Computed values

We ran DFT (r2SCAN) on ScN in Fm-3m (in tension along [111], other stresses relaxed) (remark: past the first instability in r2SCAN) and found that its Sc-N bond length (most elongated bond of this type) under a tensile strain of 40% is 2.583 Å, its Sc-N bond length (most elongated bond of this type) under a tensile strain of 42.5% is 2.607 Å and its Sc-N bond length (most elongated bond of this type) under a tensile strain of 45% is 2.629 Å.